Task: estimate the DFT (r2SCAN) result for Li3Ag5 in P4/mmm, no. 123 (at 6 GPa).
Answer: calculated Eg 0.00 eV

Q: What does DFT (r2SCAN) give for Cd2GeO4 in Pbam, no. 55?
A: The calculated Eg is 1.19 eV.
When Cd2GeO4 (amorphous) is measured, the optical gap is 3.4 eV.

Task: estimate the HSE06+D3(BJ) result for C4H4GaI3N2 in P-1 (-1.6% biaxial strain in the (001) plane).
Answer: calculated Eg 3.28 eV

Task: estimate the hybrid DFT (HSE06) result for ZnFr4P2 in R-3m, no. 166.
Answer: calculated Eg 0.89 eV

Q: What does DFT (r2SCAN) give for RbH3Cu2S2O10 in C2/m, no. 12 (remark: not the ground state)?
A: The calculated Eg is 1.13 eV.

Q: What does hybrid DFT (HSE06) give for NbPbNO2 in P4/mmm, no. 123 (at 6 GPa)?
A: The calculated Eg is 0.50 eV.

Task: estimate the hybrid DFT (HSE06) result for BaBiCuTe3 in Cmcm.
Answer: calculated Eg 1.47 eV

Task: estimate the HISS result for AgCu5 in P-62m.
Answer: calculated Eg 0.00 eV

Task: estimate the DFT-LDA result for SnCu in I4/mmm, no. 139.
Answer: calculated Eg 0.00 eV

Task: estimate the HSE12s result for CsCl-type FeCo (+1.6% uniaxial strain along [001]).
Answer: calculated Eg 0.00 eV
In experiments on unstrained FeCo (phase not stated), the band gap is 0 eV (metallic, no gap).

Task: estimate the hybrid DFT (HSE06) result for TiZr2Se3Te3 in P3m1, no. 156.
Answer: calculated Eg 0.00 eV

Task: estimate the B3PW91 result for Rh4BiP3S4 in R3.
Answer: calculated Eg 2.04 eV

Q: What does optB86b-vdW give for CH3SiNO in Pnma (on the lattice of CH3GeNO)?
A: The calculated Eg is 5.70 eV.

Q: What does hybrid DFT (HSE06) give for IrKSe2 in P-3m1, no. 164?
A: The calculated Eg is 1.99 eV.

Q: What does hybrid DFT (HSE06) give for MoW2Se2Te4 in P3m1, no. 156?
A: The calculated Eg is 0.46 eV.

Task: estimate the DFT (PBEsol) result for Ga3W2Ti in Cmmm, no. 65.
Answer: calculated Eg 0.00 eV

Q: What does DFT (r2SCAN) give for HgCd6Te7 in R3m, no. 160?
A: The calculated Eg is 0.67 eV.

Task: estimate the WC result for LiCuPdLa in R3m, no. 160.
Answer: calculated Eg 0.00 eV

Task: estimate the SCAN result for AuRu9Fe2 in P4/mmm, no. 123 (remark: doubtful).
Answer: calculated Eg 0.00 eV

Task: estimate the rev-vdW-DF2 result for W3NbSSe7 in P3m1, no. 156 (at 1.5 GPa).
Answer: calculated Eg 0.00 eV

Task: estimate the DD-r2SCANH result for C14H4S12 in P2_1, no. 4 (-0.8% uniaxial strain along [100]).
Answer: calculated Eg 2.98 eV

Task: estimate the CAM-B3LYP result for tetragonal TiCaO3 (+1.5% uniaxial strain along [110]).
Answer: calculated Eg 6.84 eV
Measurements on unstrained TiCaO3 (orthorhombic, Pnma) find a band gap of 3.6 eV.

Q: What does DFT-LDA give for CuMg2 in P4/mmm, no. 123?
A: The calculated Eg is 0.00 eV.
When CuMg2 (Fddd) is measured, the band gap is 0 eV (metallic, no gap).

Q: What does DD-RSH-CAM give for AsH4Br in P4/nmm?
A: The calculated Eg is 6.03 eV.